First-principles data

formula; symmetry; functional; remark; enthalpy of mixing ΔH_mix from the P6/mmm end members SrPt5 and SrPd5 [meV atom⁻¹]
SrPd4Pt; Cmmm; r²SCAN+rVV10; doubtful: it includes the strain energy of another functional's geometry; -19.48